Within r2SCAN shifted to the HSE06 gap, LiC2O2 (C2/m, no. 12) is found to have a RI (long-wavelength limit) of 1.80, an electronic dielectric constant of 3.24, a RI at 589 nm of 1.86, a long-wavelength birefringence of 0.486, a birefringence value (Δn) at λ = 589 nm of 0.550 and an Abbe number of 17.

Cu(H3PO4)2(H2PO4)2 (P-1) was studied in r2SCAN+rVV10 shifted to the HSE06 gap, where its RI (long-wavelength limit) equals 1.55, its electronic dielectric constant equals 2.40, its RI at 589 nm equals 1.56, its long-wavelength birefringence equals 0.055, its birefringence value (Δn) at λ = 589 nm equals 0.058 and its Abbe number equals 81.

Within r2SCAN shifted to the HSE06 gap, LaCeAg2O2Te2 (P4mm, no. 99) is found to have a RI (long-wavelength limit) of 2.54, an electronic dielectric constant of 6.47, a RI at 589 nm of 2.69, a long-wavelength birefringence of 0.059, a birefringence value (Δn) at λ = 589 nm of 0.073 and a direct optical absorption onset E_onset at 1 μm⁻¹ of 2.51 eV.

CsSrBi (P4/nmm, no. 129) was studied in r2SCAN shifted to the HSE06 gap + SOC, where its RI (long-wavelength limit) equals 2.62, its electronic dielectric constant equals 6.88, its RI at 589 nm equals 3.28, its long-wavelength birefringence equals 0.006, its birefringence value (Δn) at λ = 589 nm equals 0.067 and its direct optical absorption onset E_onset at 1 μm⁻¹ equals 1.44 eV.

Within r2SCAN+rVV10 shifted to the HSE06 gap, PrSBr (P21/c) is found to have a RI (long-wavelength limit) of 2.23, an electronic dielectric constant of 4.98, a RI at 589 nm of 2.33, a long-wavelength birefringence of 0.127, a birefringence value (Δn) at λ = 589 nm of 0.157 and an Abbe number of 17.

Within r2SCAN+rVV10 shifted to the HSE06 gap, C16H20FeN14S2 (P-1, no. 2) is found to have a RI (long-wavelength limit) of 1.78, an electronic dielectric constant of 3.18, a RI at 589 nm of 1.82, a long-wavelength birefringence of 0.251, a birefringence value (Δn) at λ = 589 nm of 0.276 and an Abbe number of 28.

Na2Pt(SeO3)2 (C2/m, no. 12) was studied in r2SCAN shifted to the HSE06 gap, where its RI (long-wavelength limit) equals 1.86, its electronic dielectric constant equals 3.45, its RI at 589 nm equals 1.90, its long-wavelength birefringence equals 0.216, its birefringence value (Δn) at λ = 589 nm equals 0.249 and its Abbe number equals 25.

Rb4U3NbO12 (Im-3m, no. 229) was studied in r2SCAN+U shifted to the HSE06 gap, where its RI (long-wavelength limit) equals 2.10, its electronic dielectric constant equals 4.40, its RI at 589 nm equals 2.16, its Abbe number equals 23, its direct optical absorption onset E_onset at 1 μm⁻¹ equals 4.60 eV and its computed onset energy in excess of the band gap Eg equals 0.96 eV.

Within r2SCAN+rVV10 shifted to the HSE06 gap, Ca2SnBr6 (P-31m, no. 162) is found to have a RI (long-wavelength limit) of 1.97, an electronic dielectric constant of 3.89, a RI at 589 nm of 2.05, a long-wavelength birefringence of 0.070, a birefringence value (Δn) at λ = 589 nm of 0.078 and an Abbe number of 17.

Within r2SCAN shifted to the HSE06 gap, NaTl2GaF6 (Fm-3m) is found to have a RI (long-wavelength limit) of 1.73, an electronic dielectric constant of 3.00, a RI at 589 nm of 1.76, an Abbe number of 36, a direct optical absorption onset E_onset at 1 μm⁻¹ of 5.59 eV and a computed onset energy in excess of the band gap Eg of 0.00 eV.

Within r2SCAN shifted to the HSE06 gap, CeCoH6 (R-3m, no. 166) is found to have a RI (long-wavelength limit) of 2.35, an electronic dielectric constant of 5.53, a RI at 589 nm of 2.46, a long-wavelength birefringence of 0.046, a birefringence value (Δn) at λ = 589 nm of 0.078 and a direct optical absorption onset E_onset at 1 μm⁻¹ of 2.75 eV.

Within r2SCAN+rVV10 shifted to the HSE06 gap, (H3O)2HfF6 (C2/c, no. 15) is found to have a RI (long-wavelength limit) of 1.48, an electronic dielectric constant of 2.18, a RI at 589 nm of 1.48, a long-wavelength birefringence of 0.054, a birefringence value (Δn) at λ = 589 nm of 0.054 and an Abbe number of 100.

Within r2SCAN+rVV10 shifted to the HSE06 gap, BaPb2Br6 (P-31m, no. 162) is found to have a RI (long-wavelength limit) of 1.99, an electronic dielectric constant of 3.96, a RI at 589 nm of 2.07, a long-wavelength birefringence of 0.022, a birefringence value (Δn) at λ = 589 nm of 0.025 and an Abbe number of 18.

WMoTe3Se (P-6m2, no. 187) was studied in r2SCAN shifted to the HSE06 gap + SOC, where its RI (long-wavelength limit) equals 3.83, its electronic dielectric constant equals 14.7, its RI at 589 nm equals 4.32, its long-wavelength birefringence equals 0.811, its birefringence value (Δn) at λ = 589 nm equals 0.820 and its direct optical absorption onset E_onset at 1 μm⁻¹ equals 1.18 eV.

LaZr2F11 (Ibam, no. 72) was studied in r2SCAN shifted to the HSE06 gap, where its RI (long-wavelength limit) equals 1.50, its electronic dielectric constant equals 2.25, its RI at 589 nm equals 1.51, its long-wavelength birefringence equals 0.012, its birefringence value (Δn) at λ = 589 nm equals 0.012 and its Abbe number equals 78.

Within r2SCAN shifted to the HSE06 gap, ZnPuF5 (C2/c, no. 15) is found to have a RI (long-wavelength limit) of 1.50, an electronic dielectric constant of 2.25, a RI at 589 nm of 1.51, a long-wavelength birefringence of 0.028, a birefringence value (Δn) at λ = 589 nm of 0.030 and an Abbe number of 75.